First-principles data

When a short-circuited TiN(111)/Hf₀.₅Zr₀.₅O₂(001)/TiN(111) capacitor with a polar Pca2_1 film and Ti-terminated electrodes (8 cation planes thick, ordered alloy, rock-salt TiN strained to fit the film, abrupt single-domain model, polarization counted from cubic fluorite, polarized from bottom to top, with one added O atom between cation planes 1 and 2 from the bottom, one per 79 Å², neutral cell, planes counted from the interface that the polarization points away from) is calculated with r²SCAN+rVV10 (remark: not checked against measurements; the film became distorted at an interface), the density of states at the Fermi level in cation plane 7 is 0.038 per eV per cation and the density of states at the Fermi level in cation plane 8 is 0.29 per eV per cation.

When a shorted capacitor of tetragonal (P4mm) BaTiO3 (001) between Pt(001) electrodes (17 cation planes thick, ending in TiO2, fcc Pt strained to fit the film, abrupt single-domain model, with Sn in place of all the outermost cations at its top interface, polarized toward the top interface, reached by spontaneous reversal from the opposite polarity, planes counted from the interface that the polarization points away from) is calculated with r²SCAN+rVV10 (remark: not checked against measurements), the density of states at the Fermi level in cation plane 7 is 5.9e-06 per eV per cation, the density of states at the Fermi level in cation plane 8 is 6.8e-08 per eV per cation, the density of states at the Fermi level in cation plane 9 is 1.5e-06 per eV per cation, the density of states at the Fermi level in cation plane 10 is 8.5e-08 per eV per cation, the density of states at the Fermi level in cation plane 11 is 1.9e-05 per eV per cation and the density of states at the Fermi level in cation plane 12 is 4.3e-06 per eV per cation.

When a shorted capacitor of wurtzite Al0.67Sc0.33N (0001) on Ti-ended TiN(111) and under W(110) (8 cation planes thick, ordered alloy with zigzag chains of the rarer cation, rock-salt TiN and bcc W strained to fit the film, abrupt single-domain model, polarized away from the top interface, planes counted from the interface that the polarization points away from) is calculated with r²SCAN+rVV10 (remark: not checked against measurements; the bottom electrode is strained by up to 5.6%), the density of states at the Fermi level in cation plane 7 is 0.0070 per eV per cation and the density of states at the Fermi level in cation plane 8 is 0.025 per eV per cation.

When a shorted capacitor of polar (Pca21) Hf0.5Zr0.5O2 (001) between Mo(110) electrodes (8 cation planes thick, ordered alloy, bcc Mo strained to fit the film, abrupt single-domain model, polarization counted from cubic fluorite, polarized from bottom to top, with one added O atom between cation planes 3 and 4 from the bottom, one per 79 Å², neutral cell, planes counted from the interface that the polarization points away from) is calculated with r²SCAN+rVV10 (remark: not checked against measurements), the density of states at the Fermi level in cation plane 7 is 0.0086 per eV per cation and the density of states at the Fermi level in cation plane 8 is 0.17 per eV per cation.

When a polar Pca2_1 ZrO₂(001) slab between the (110) faces of two tungsten electrodes shorted together (t = 10 cation planes, bcc W electrode adopting the film lattice, abrupt interfaces, monodomain, P counted from cubic fluorite, cation planes counted from the interface P points away from) is calculated with r²SCAN+rVV10 (remark: not checked against measurements), the density of states at the Fermi level in cation plane 7 is 4.6e-05 per eV per cation, the density of states at the Fermi level in cation plane 8 is 0.00056 per eV per cation, the density of states at the Fermi level in cation plane 9 is 0.0078 per eV per cation and the density of states at the Fermi level in cation plane 10 is 0.19 per eV per cation.

We ran r²SCAN+rVV10 on a short-circuited LaNiO₃/PbZr₀.₅Ti₀.₅O₃/LaNiO₃ (001) capacitor with a tetragonal P4mm film and LaO-terminated electrodes (17 cation planes thick, ending in (Zr,Ti)O2, ordered alloy, cubic perovskite LaNiO3 strained to fit the film, abrupt single-domain model, planes counted from the interface that the polarization points away from) (remark: not checked against measurements; the electrode is strained by up to 5.1%) and found that its density of states at the Fermi level in cation plane 7 is 4.3e-06 per eV per cation, its density of states at the Fermi level in cation plane 8 is 6.9e-08 per eV per cation, its density of states at the Fermi level in cation plane 9 is 1.7e-06 per eV per cation, its density of states at the Fermi level in cation plane 10 is 3.4e-07 per eV per cation, its density of states at the Fermi level in cation plane 11 is 1.8e-05 per eV per cation and its density of states at the Fermi level in cation plane 12 is 1.1e-05 per eV per cation.

When ferroelectric orthorhombic (Pca2_1) HfO₂(001) sandwiched between short-circuited Si-terminated MoSi₂(001) electrodes (8 cation planes thick, tetragonal MoSi2 strained to fit the film, abrupt single-domain model, polarization counted from cubic fluorite, polarized from bottom to top, with one O moved from the film's outermost layer into the electrode at the bottom interface, one per 52 Å², neutral cell, planes counted from the interface that the polarization points away from) is calculated with r²SCAN+rVV10 (remark: not checked against measurements), the density of states at the Fermi level in cation plane 7 is 0.0087 per eV per cation and the density of states at the Fermi level in cation plane 8 is 0.12 per eV per cation.

We ran r²SCAN+rVV10 on a shorted thin-film capacitor of wurtzite-structured AlN(0001) with Ti-terminated TiN(111) as top and bottom electrodes (8 cation planes thick, rock-salt TiN strained to fit the film, abrupt single-domain model, with 1/3 N added for each outermost cation at its top interface, polarized away from the top interface, planes counted from the interface that the polarization points away from) (remark: not checked against measurements) and found that its density of states at the Fermi level in cation plane 7 is 0.0037 per eV per cation and its density of states at the Fermi level in cation plane 8 is 0.012 per eV per cation.

We ran r²SCAN+rVV10 on (0001)-oriented wurtzite Al₀.₆₇Sc₀.₃₃N between shorted (111)-oriented platinum electrodes (8 cation planes thick, ordered alloy with zigzag chains of the rarer cation, fcc Pt strained to fit the film, abrupt single-domain model, with Ta in place of the metal of the electrode's first plane at its top interface, polarized toward the top interface, planes counted from the interface that the polarization points away from) (remark: not checked against measurements; an electrode reconstructed) and found that its density of states at the Fermi level in cation plane 7 is 0.0081 per eV per cation and its density of states at the Fermi level in cation plane 8 is 0.026 per eV per cation.

We ran r²SCAN+rVV10 on a polar Pca2_1 Hf₀.₅Zr₀.₅O₂(001) slab between the (110) faces of two tungsten electrodes shorted together (8 cation planes thick, ordered alloy, bcc W strained to fit the film, abrupt single-domain model, polarization counted from cubic fluorite, with Nb in place of the metal of the electrode's first plane at its top interface, polarized toward the top interface, planes counted from the interface that the polarization points away from) (remark: not checked against measurements) and found that its density of states at the Fermi level in cation plane 7 is 0.017 per eV per cation and its density of states at the Fermi level in cation plane 8 is 0.30 per eV per cation.

When a shorted capacitor of polar (Pca21) Hf0.5Zr0.5O2 (001) on Ti-ended TiN(111) and under RuAl(110) (8 cation planes thick, ordered alloy, rock-salt TiN and CsCl-type RuAl strained to fit the film, abrupt single-domain model, polarization counted from cubic fluorite, polarized toward the top interface, planes counted from the interface that the polarization points away from) is calculated with r²SCAN+rVV10 (remark: not checked against measurements), the density of states at the Fermi level in cation plane 7 is 0.0048 per eV per cation and the density of states at the Fermi level in cation plane 8 is 0.090 per eV per cation.

When a polar Pca2_1 ZrO₂(001) slab between the (110) faces of two molybdenum electrodes shorted together (t = 10 cation planes, bcc Mo electrode adopting the film lattice, abrupt interfaces, monodomain, P counted from cubic fluorite, cation planes counted from the interface P points away from) is calculated with r²SCAN+rVV10 (remark: not checked against measurements), the density of states at the Fermi level in cation plane 7 is 4.2e-05 per eV per cation, the density of states at the Fermi level in cation plane 8 is 0.00063 per eV per cation, the density of states at the Fermi level in cation plane 9 is 0.0077 per eV per cation and the density of states at the Fermi level in cation plane 10 is 0.15 per eV per cation.

When a shorted thin-film capacitor of wurtzite-structured Al₀.₆₇Sc₀.₃₃N(0001) with Ti-terminated TiN(111) as top and bottom electrodes (8 cation planes thick, ordered alloy with zigzag chains of the rarer cation, rock-salt TiN strained to fit the film, abrupt single-domain model, polarized from bottom to top, with one added H atom in the layer of cation plane 6 from the bottom, one per 55 Å², neutral cell, planes counted from the interface that the polarization points away from) is calculated with r²SCAN+rVV10 (remark: not checked against measurements; the electrode is strained by up to 5.6%), the density of states at the Fermi level in cation plane 7 is 0.0044 per eV per cation and the density of states at the Fermi level in cation plane 8 is 0.015 per eV per cation.

We ran r²SCAN+rVV10 on a shorted capacitor of wurtzite Zn0.67Mg0.33O (0001) between N-ended ZrN(111) electrodes (8 cation planes thick, ordered alloy with zigzag chains of the rarer cation, rock-salt ZrN strained to fit the film, abrupt single-domain model, planes counted from the interface that the polarization points away from) (remark: not checked against measurements; an electrode reconstructed) and found that its density of states at the Fermi level in cation plane 7 is 0.00025 per eV per cation and its density of states at the Fermi level in cation plane 8 is 0.0021 per eV per cation.

We ran r²SCAN+rVV10 on a shorted KNbO₃-based FeCAP (P4mm phase, (001) orientation) with Rh(001) electrodes (N = 16 cation planes, terminations NbO₂ (bottom) and KO (top), Rh electrodes, fcc, in-plane lattice set by the film, sharp interfaces, single domain, P toward the top interface, planes indexed from the interface that P points away from) (remark: not checked against measurements) and found that its density of states at the Fermi level in cation plane 7 is 5.4e-05 per eV per cation, its density of states at the Fermi level in cation plane 8 is 6.9e-07 per eV per cation, its density of states at the Fermi level in cation plane 9 is 4.6e-05 per eV per cation, its density of states at the Fermi level in cation plane 10 is 1.3e-06 per eV per cation, its density of states at the Fermi level in cation plane 11 is 0.00039 per eV per cation and its density of states at the Fermi level in cation plane 12 is 1.3e-05 per eV per cation.